Calculated properties

Task: estimate the DFT (PBE) result for the (10-10) surface of wurtzite InN (P63mc) (9.3 Å film).
Answer: ionization potential 5.13 eV

Task: estimate the DFT (r2SCAN) result for a Cl dopant on an O site (ClO) (site 4 of 4) in orthorhombic Ba2SrHf3O9 (Cmmm, orthorhombic) (substitution level 1/18) (remark: doubtful).
Answer: net spin moment of the cell 0.184 μB and largest spin moment on one atom 0.009 μB

Q: What does PBE+D3(BJ) give for neutral antisite Bi on the Te sublattice (BiTe) (site 3 of 6) in monoclinic Bi5SbTe9 (Cm, monoclinic) (supercell size: 30 atoms) (remark: doubtful)?
A: The net spin moment of the cell is 0.007 μB and the largest spin moment on one atom is 0.001 μB.

Q: What does HSEsol give for the orthorhombic NaLiH4N2 (010) surface (Fdd2, orthorhombic) (8.4 Å thick film)?
A: The calculated band gap is 3.58 eV.

Q: What does DFT (PBEsol) give for the (001) surface of α-cristobalite SiO2 (P41212) (5.2 Å film)?
A: The surface energy is 2.04 J/m2.
As measured, SiO2 (phase not stated) has a mean surface energy of 0.307 J/m² (silica).

Q: What does DFT (PBEsol) give for the tetragonal PdIn2 (010) surface (I4/mmm, tetragonal) (3.7 Å thick film)?
A: The work function is 3.82 eV.

Q: What does DFT (r2SCAN) give for HfSnS4 (P-421m)?
A: The density is 5.146 g/cm³, the mean distance to the nearest neighbour is 2.511 Å, the lattice constant a is 5.996 Å, the lattice constant c is 7.638 Å and the mean distance from S to its 3 nearest neighbours is 2.546 Å.

Q: What does RPBE give for ZnSiN2 (P3m1)?
A: The hole mass (harmonic mean over directions) is 0.623 m_e.

Task: estimate the PBE+SOC result for SnSiGe2 (P-4m2).
Answer: density of states within about 0.4 eV of the Fermi level 0.054 states/eV per atom

Task: estimate the LAK result for a sheet of Hf2SnS3Se3.
Answer: ionization potential 6.30 eV

Task: estimate the DFT (PBE) result for a neutral Fe monovacancy (VFe) in orthorhombic NaFeN (Cmc21, orthorhombic) ((10-10) biaxial strain ε = -1% (indexed on the ordered crystal's axes), 24 atoms per cell) (remark: doubtful: the moment doesn't fit the electron count, so bands are partly filled on this k-mesh).
Answer: net spin moment of the cell 0.873 μB and largest spin moment on one atom 0.243 μB

Q: What does PET-MAD-S 1.6 (machine-learned potential) give for the tetragonal AuTlSe2 (100) surface (I-4m2, tetragonal) (3.7 Å thick film)?
A: The surface energy is 0.21 J/m2.

Task: estimate the PBE+D3(BJ) result for a sheet of VS2 (P-3m1) (1 layer).
Answer: formation energy -0.87 eV/atom

Task: estimate the PBEsol+D3(BJ) result for an atomically thin sheet of t-BaSnF4 (number of layers: 2).
Answer: electron affinity 2.27 eV

Q: What does DFT (PBEsol) give for monoclinic TaW2Mo (C2/c, monoclinic)?
A: The lattice constant a is 6.355 Å, the lattice constant b is 8.951 Å, the lattice constant c is 5.504 Å, the density is 16.71 g/cm³, the mean distance to the nearest neighbour is 2.744 Å and the β of the conventional cell is 125.1 °.

Q: What does DFT (PBE) give for the orthorhombic In2B (001) surface (Pnnm, orthorhombic) (7.6 Å thick film)?
A: The density of states within about 0.2 eV of the Fermi level is 0.284 states/eV per atom.